Computed values

trigonal MoZnInF₆ (space group P312), neutral native molybdenum interstitial (Moᵢ), 27-atom supercell; DFT-PBEsol; largest atomic shift in the host crystal 1.159 Å
Mg2Zn3S5 (space group Imm2), neutral S interstitial, 30-atom cell; DFT-r2SCAN; largest atomic shift in the host crystal 0.969 Å